Simulation summary

non-crystalline SiO2 with free OH at an areal density of 1.4 nm⁻², etch step (*O)3Si(OH) + HCl(g) → (*O)2SiCl(OH) + *OH (HCl breaking the Si-O back bond), at the Si that starts bonded to O at 1.62, O at 1.64, O at 1.64 and O at 1.66 Å, whose 1.66 Å bond breaks, 1.45 nm² cell; RPBE//r2SCAN+rVV10 (remark: not checked against measurements; one patch of a glass that a learned potential made; one site of one small amorphous model; the surface is metastable, as it has a lower form); pre-reaction adsorption energy (negative = favorable): 0.14 eV
deposition of TiSi2(s) from TiCl4(g) and 4 SiH2I2(g), releasing 2 SiI2(g), 4 HCl(g) and 4 HI(g); rev-vdW-DF2 (remark: this method missed its lab check, putting depositions too far uphill); electronic contribution to the reaction energy: 7.88 eV; reaction Gibbs energy at 200 °C with all gaseous species at partial pressures of 1 bar: 4.53 eV; reaction Gibbs energy at 300 °C with all gaseous species at partial pressures of 1 bar: 3.90 eV; reaction Gibbs energy at 400 °C with all gaseous species at partial pressures of 1 bar: 3.26 eV
H/Si(001)-(2×1) (fully covered apart from the reacting sites), band of the antisymmetric Si-H stretch of SiH3 bonded to Ge (4 modes per cell) at the reacting site after the step Si2H6(g) → SiH3* + SiH3* (at the two atoms of one dimer (bare Ge and bare Ge)), 2.4 nm² cell; rev-vdW-DF2 (remark: the product may have lower forms); intensity-weighted band center in the harmonic approximation: 2148 cm-1
amorphous In-Ga-O with In:Ga = 1:1, In atom (bonded to 5 O and 1 H; to 5 O without the defect; 1.80 Å from the defect) at interstitial H (charge -1; as H on metal; nearest metals Ga at 1.6 Å, In at 1.8 Å, Ga at 3.3 Å, In at 3.3 Å and In at 3.5 Å); HSE06 on r2SCAN geometries (remark: such values missed their lab check, which had only other elements; a learned potential made the glass; usually not the lowest form at this charge; includes a lasting rearrangement of the glass); C_Q (e²qQ/h) of ¹¹⁵In: 177 MHz
Si-O bond breaking by HF + H3O⁺ (aqueous, SiO_xN_y cluster model Si(NHSiH3)(OSiH3)(OH)-OSiH3), 3 further explicit waters, etchant at 1 mol/L, its parts already together, associative path; ωB97M-V/C-PCM//B3LYP-D4 (remark: this method missed its lab check); activation free energy at 25 °C (largest rise from the reactants or any earlier minimum): 38.4 kJ/mol; log10 of the reaction rate per bond in 1/s from the Eyring equation at 25 °C with the preassociated etchant complex at 1 M: 6.1
the gas-phase dissociative electron attachment e⁻ + MoClBr → MoBr + Cl⁻; PBE0-D3(BJ)//ωB97X-D3(BJ) (remark: not checked against measurements); thermodynamic energy threshold E_thr at 0 K: 0.34 eV
gas-phase DEA channel MoCl4(OH) + e⁻ → MoCl4 + OH⁻; ωB97M-V//ωB97X-D3(BJ) (remark: not checked against measurements); thermodynamic energy threshold E_thr at 0 K: 0.69 eV
reaction RuO2(g) → RuO(g) + O(g); r2SCAN-D4//ωB97X-D3(BJ) (remark: not checked against measurements); bond dissociation energy at 0 K: 5.16 eV
intermediate in the aqueous cleavage of the Ge-Ge bond of Ge(GeH3)2(OH)-GeH3 (a cluster model of germanium) by HF, 3 further explicit waters, etchant at 1 mol/L, direct path with no adduct; at this point: with the bond broken and a new group on the center; B3LYP-D4/C-PCM; Ge–Ge distance to the leaving group: 4.305 Å; Ge-F bond length (entering group): 1.843 Å; angle between the newly formed bond and the leaving-group bond: 84 °
β-Si3N4, nitrogen vacancy next to a substitutional phosphorus impurity at the silicon site (V(N)–P(Si)), charge -3, spin 1/2, on the N site with 3 Si at a mean 1.74 Å, about Cs symmetry, nucleus: Si with 4 N at 1.72 to 1.74 Å, 4.52 Å from the atom with the most spin, mean of 2 alike; r2SCAN on HSE06 geometries (remark: its atoms moved far from the named sites); Voronoi spin population of the atom: 0.006 electrons
tungsten at the Σ5 (310)[001] symmetric tilt grain boundary in fcc rhodium, one solute atom per 0.91 nm²; RPBE (remark: the same calculation in r2SCAN missed its lab check); segregation energy at the preferred site with respect to the substitutional position in bulk Rh (negative = exothermic): -0.20 eV
the gas-phase reaction Zn(NEt2)2 + NH3 → Zn(NH2)(NEt2) + HNEt2; PBE0-D3(BJ); imaginary frequency of the transition state (absolute value): 1329 cm-1; transition-state N-H bond length (bond being broken): 1.277 Å; transition-state Zn-N bond length (bond being broken): 2.030 Å; r‡(N···H), forming: 1.342 Å; r‡(Zn···N), forming: 2.025 Å
wurtzite AlN with B on 25% of the cation sites, with the dopants filling adjacent basal planes in turn, stress-free, Al36B12N48 cell, uniform polarization reversal through the layered hexagonal structure; r2SCAN (remark: not checked against measurements); ΔE_sw (switching barrier): 565.5 meV per formula unit; total energy change on polarization reversal with the dopant configuration frozen: -0.1 meV per formula unit
clean W(110), reaction Ru(tmm)(CO)3 → Ru(tmm)(CO)3* (between the inhibitors; Ru(tmm)(CO)3 = tricarbonyl(trimethylenemethane)ruthenium) at a full inhibitor layer of butanal (bound by butanal → C4H7O* + ½ H2; 4.0 per nm²), less one molecule per cell,, 1.48 nm² cell; rev-vdW-DF2//r2SCAN+rVV10 (remark: not checked against measurements; the inhibitors move aside, over an unknown barrier; the top may be a constrained point on the way into the layer); E_TS − E(separated reactants): 0.56 eV; activation barrier relative to the adsorbed state: 1.29 eV
the reaction Al(CH3CH(CH2)CH3)Br* → AlBr* + CH3CH(CH2)CH3* on Al-terminated Al3Ti(110); optB88-vdW//rev-vdW-DF2 (remark: the same calculation in rev-vdW-DF2 missed its lab check; the top lies below the separated reactants or products); E_TS − E_IS, with the adsorbed reactant as initial state: 0.44 eV
Ni2SrGe (P6_3/mmc, no. 194), (11-20) top surface, current in that plane and perpendicular to [1-100], single crystal with fully diffuse surfaces; r2SCAN + a Boltzmann size-effect model (remark: not checked against measurements; its bulk resistivity comes from a calculation that missed its lab check); resistivity of a 5 nm wide square wire at 295 K: 445 uOhm cm; resistivity of a 10 nm wide square wire at 295 K: 260 uOhm cm; resistivity of a 20 nm wide square wire at 295 K: 169 uOhm cm
gas-phase dissociation ZnEt(NMe2)⁻ → Zn(NMe2)⁻ + C2H5; ωB97M-V//ωB97X-D3(BJ) (remark: not checked against measurements; the ion is at best metastable); ΔE of dissociation at 0 K: 1.27 eV
isolated neutral S–Cs diatomic system, lowest electronic state found, head-on collision, by centre-of-mass energy; scalar-relativistic ωB97M-V (remark: not checked against measurements); minimum internuclear distance at a collision energy of 1000 eV: 0.586 Å; minimum internuclear distance at a collision energy of 3000 eV: 0.3936 Å
MnP-type NiSi(010) / C11b WSi2(110) junction, listed from the bottom up, matched at 5:8 surface cells, strained by up to 2.2%, each crystal's close-packed rows turned from the last one's by 2°; PBEsol + spin-orbit coupling + Landauer transport (remark: the same calculation in r2SCAN missed its lab check on sharp joins of pure metals; an idealized interface; sensitive to the cell, as the crystal has few channels); AR: 10.5 fΩ m²; mode-averaged reflection probability of electrons injected from the bottom NiSi electrode: 88.6 %; mean R for electrons entering the interface from the upper WSi2: 47.4 %; ballistic Landauer conductance per unit area: 0.06465 ×10¹⁵ S/m²
surface reaction MoCl4(ads) + Zn(ads) → MoCl3(ads) + ZnCl(ads) on Mo(110); rev-vdW-DF2 (remark: this method missed its lab check; only an estimate, as no saddle converged; the top lies below the separated reactants or products); E_a relative to separately adsorbed reactants: 0.75 eV
a-In–Ga–Zn–O with cation ratio In:Ga:Zn = 10:1:1, Zn atom (bonded to 4 O; 3.79 Å from the defect) at an O vacancy (charge 0; the missing O was bonded to 2 In and 1 Ga; nearest metals In at 1.7 Å, In at 1.8 Å, Ga at 2.2 Å, In at 3.6 Å and Zn at 3.8 Å); HSE06 on r2SCAN geometries (remark: such values missed their lab check; a learned potential made the glass; it may ionize in a larger cell); ⁶⁷Zn NQCC (C_Q): 30.9 MHz
iodine abstraction by the Si-terminated NiSi2(111) surface (SiIN(C(CH3)(NCH(CH3)2))(CH(CH3)2)* → SiN(C(CH3)(NCH(CH3)2))(CH(CH3)2)* + I*); RPBE//rev-vdW-DF2; E_TS − E_IS, with the adsorbed reactant as initial state: 0.27 eV
gaseous Sb(SiH3)2⁺, singlet, cation of: bis(silyl)antimony; ωB97X-D3(BJ); ZPE: 1.353 eV
gas-phase reaction BiCl2Br → BiCl2 + Br; CCSD(T)//PBE0-D3(BJ) (remark: not checked against measurements); ΔH_diss(298 K) of the bond: 245.8 kJ/mol